* gas-phase reaction Mg(OMe)2 + NH3 → Mg(NH2)(OMe) + MeOH: ωB97M(2)//PBE0-D3(BJ) (remark: not checked against measurements; the saddle lies below the separated products; the reactants first form a complex; the barrier from the reactants' complex may be much higher) single-step enthalpy of the transition state relative to separated reactants at 298 K -33.8 kJ/mol
* gas-phase reaction BiH2(NCO) → BiH + HNCO: ωB97M-V//PBE0-D3(BJ) (remark: not checked against measurements; the products need a change of spin) enthalpy of activation at 298 K (one step) 156.5 kJ/mol, single-step Gibbs free energy barrier at 298 K and 1 bar 157 kJ/mol, single-step Gibbs free energy barrier at 500 K and 1 bar 156 kJ/mol, single-step Gibbs free energy barrier at 700 K and 1 bar 156 kJ/mol
* gas-phase reaction AlH2(Me-amd) → AlH2(CH3) + CH3NCNCH3, Me-amd: N,N'-dimethylacetamidinate: rev-vdW-DF2//PBE0-D3(BJ) (remark: the same calculation in ωB97M-V missed its lab check on main-group barriers; the saddle lies below the separated products; a bond opens before this saddle, over an unknown barrier) activation enthalpy at 298 K (one step) 226.3 kJ/mol
* MoF6 + CH3CH(CH3)OH → Mo(CH3CH(CH3)O)F5 + HF (protonolysis, gas phase): ωB97M-V//ωB97X-D3(BJ) (remark: this method missed its lab check on activation energies) activation enthalpy ΔH‡ at 298 K for the singlet pathway from isolated reactants 35.5 kJ/mol